Calculated properties

## BaCa2Ti3F18 (space group Immm)
DFT (PBEsol) results
calculated band gap: 4.6 eV

## In4AlP3Sb2 (space group Imm2)
DFT (r2SCAN) results
calculated band gap: 0.4 eV

## V₃Cr₆Mo₃Ge₄ (space group P1, #1)
DFT (PBEsol) results
calculated band gap: 0.0 eV

## Pb₄SnSe₂Te₃ (space group Cm, #8), (010) surface plane, 8.9 Å thin film
r2SCAN+rVV10 results
calculated band gap: 1.1 eV

## Zr₃Ti₃N (space group P1, #1)
DFT (r2SCAN) results
calculated band gap: 0.0 eV

## Fe₂CoNi₃ (space group Cmmm, #65), (100) surface plane, 6.9 Å thin film
DFT (PBEsol) results
calculated band gap: 0.0 eV

## NbCoSi (space group P4/nmm, #129), (001) surface plane, 18.5 Å thin film
vdW-DF-cx results
calculated band gap: 0.0 eV

## CaRh₂GaSi (space group P4/nmm, #129), (100) surface plane, 8.2 Å thin film
HISS results
calculated band gap: 0.0 eV

## ZrCo₂P₂ (space group P3̄m1, #164)
MS-PBEl results
calculated band gap: 0.0 eV

## Sc₅RuAu₄ (space group P4/mmm, #123), (101) surface plane, 12.9 Å thin film
hybrid DFT (HSE06) results
calculated band gap: 0.0 eV

## LaCuIn₂ (space group Cmcm, #63), (001) surface plane, 10.9 Å thin film
hybrid DFT (HSE06) results
calculated band gap: 0.0 eV

## CdBiSb (space group P3m1), (11-20) surface, 10.6 Å film
DFT (LDA) results
calculated band gap: 0.0 eV